First-principles data

When WTe2 (tungsten telluride) (space group R3m, No. 160) is calculated with r2SCAN+D4, the net moment is 0.00 μB per atom. When Li2MgSi (lithium magnesium silicide) (space group F-43m, No. 216) is calculated with hybrid DFT (HSE06), the net moment is 0.00 μB per atom. We ran r2SCAN+rVV10 on Cr2O5 (chromium oxide) (space group Pmmn, No. 59) and found that its net moment is 0.00 μB per atom. When BiCe4IO4 (space group P4/mmm, No. 123) is calculated with r2SCAN+rVV10, the net moment is 0.40 μB per atom. When Na3MgNbO5 (sodium magnesium niobium oxide) (space group C2, No. 5) is calculated with DFT (r2SCAN), the net moment is 0.00 μB per atom. We ran r2SCAN+D4 on BF3 (space group P6_3/m, No. 176) and found that its net moment is 0.00 μB per atom. We ran DFT (PBE) on the Li-Y-Al compound Li4YAl8 (space group I4/mmm, No. 139) and found that its net moment is 0.00 μB per atom. When CuN3Si2 (space group Cmc2_1, No. 36) is calculated with r2SCANh, the net moment is 0.00 μB per atom. When TlInZr2Te4 (thallium indium zirconium telluride) (space group P-3m1, No. 164) is calculated with DFT (r2SCAN), the net moment is 0.00 μB per atom. When ordered Ba0.25Ca0.75Se (space group P-6m2, No. 187) is calculated with DFT (r2SCAN), the net moment is 0.00 μB per atom. When V2Ni3Si (vanadium nickel silicide) (space group R-3m, No. 166) is calculated with DFT (r2SCAN) (remark: the magnetic order is undecided), the net moment is 0.20 μB per atom. When Lu2Tc2O7 (space group Fd-3m) is calculated with DFT (r2SCAN), the net moment is 0.00 μB per atom.